We ran r2SCAN+rVV10 on adsorption structure of WF6 on bare, non-hydroxylated m-ZrO2(001) (coverage 0.93 per nm², intact) (remark: the surface is metastable, as it has a lower form; at best metastable, as a reacted form is lower in r2SCAN+rVV10; a bond of the surface opens) and found that its slab deformation energy is 4.35 eV, its E_def(adsorbate) is 5.00 eV, its interaction energy of adsorbate and substrate frozen in their adsorbed geometries is -12.91 eV and its E_ads,nl (nonlocal dispersion part of the adsorption energy) is -0.54 eV.
When GaMe3 adsorbed on GaN(10-10), with one NH2 on each top Ga and one H on each top N (coverage 1.01 per nm², intact) is calculated with r2SCAN+rVV10, the slab deformation energy is 0.37 eV, the E_def(adsorbate) is 0.35 eV, the interaction energy of adsorbate and substrate frozen in their adsorbed geometries is -1.90 eV and the E_ads,nl (nonlocal dispersion part of the adsorption energy) is -0.39 eV.
When atomic N adsorbed on fluorinated bixbyite Y2O3(111), with 9.3 F per nm² (coverage 0.52 per nm²) is calculated with r2SCAN+rVV10 (remark: one of several forms of this termination; a bond of the surface opens), the slab deformation energy is 3.15 eV, the interaction energy of adsorbate and substrate frozen in their adsorbed geometries is -4.73 eV, the E_ads,nl (nonlocal dispersion part of the adsorption energy) is -0.10 eV, the ΔZPVE upon adsorption is 0.10 eV and the highest harmonic wavenumber of the adsorbate is 1226 cm⁻¹.
We ran r2SCAN+rVV10 on ruthenocene adsorbed on clean TaC(100) (coverage 0.78 per nm², intact) (remark: partly dissociated, with a bond stretched by over 18%) and found that its slab deformation energy is 0.61 eV, its E_def(adsorbate) is 4.88 eV, its interaction energy of adsorbate and substrate frozen in their adsorbed geometries is -6.51 eV and its E_ads,nl (nonlocal dispersion part of the adsorption energy) is -0.87 eV.